{"compound": "InGa4PAs4", "space_group": "Imm2", "system": "(010) surface, 4.0 Å film", "method": "PBEsol+D3", "electron affinity [eV]": 3.7}
{"compound": "Cu3NiTeSe3", "space_group": "R3m", "method": "MACE-MPA-0 (machine-learned potential)", "bulk modulus [GPa]": 23}
{"compound": "V3W3Cr2", "space_group": "Immm", "system": "(010) surface, 8.5 Å film", "method": "PBEsol", "remark": "doubtful", "density of states within about 0.2 eV of the Fermi energy [states/eV per atom]": 0.833}
{"compound": "TlAlI4", "space_group": "#14", "system": "neutral vacant I site (Va_I) (site 4 of 4), 24-atom cell, from the pure elements", "method": "PBEsol", "defect formation enthalpy ΔH_f [eV]": 2.7}
{"compound": "Fe2Pd8Al", "space_group": "C2/m", "system": "(001) surface, 17.4 Å film", "method": "PBEsol", "work function [eV]": 4.6}
{"compound": "Ba2SnBi2", "space_group": "#127", "method": "PET-OMAD-S (machine-learned potential)", "volume per atom [Å3/atom]": 37}
{"compound": "Y5Cu4Ga", "space_group": "#123", "system": "(110) slab, 7.3 Å film", "method": "HSE12s", "density of states within about 0.2 eV of the Fermi energy [states/eV per atom]": 0.738}
{"compound": "Pd2FePt3Co2Ni2", "space_group": "#107", "method": "r²SCAN", "calculated bandgap energy [eV]": 0.0}
{"compound": "ordered IrGa0.75Al0.25", "space_group": "#123", "system": "neutral H interstitial (H_i), 32-atom cell", "method": "PBEsol", "density of states within about 0.4 eV of the Fermi energy [states/eV per atom]": 0.295}
{"compound": "CrPd3Cu3", "space_group": "#176", "system": "(0001) slab, 4.4 Å film", "method": "PBEsol+DMFT", "remark": "not the ground state", "long-time d-shell moment in the paramagnet (maximum over sites) [μ_B]": 4.411, "largest instantaneous d-shell magnetic moment [μ_B]": 4.483}
{"compound": "La3Al2", "space_group": "P4/mbm", "method": "rev-vdW-DF2", "density of states within about 0.4 eV of the Fermi energy [states/eV per atom]": 1.347}
{"compound": "CrWOs6", "space_group": "P-3m1", "method": "MACE-MPA-0 (machine-learned potential)", "bulk modulus [GPa]": 386}